DFT results

Compound	Functional	Remark	Surface reaction energy ΔE, each adsorbate in its own cell [eV]
surface reaction between Zn(C2H5)* and RuOF4* giving Zn(C2H5)F* and RuOF3* on ruthenium (0001)	optB88-vdW//rev-vdW-DF2	this method puts whole depositions too far uphill	-0.39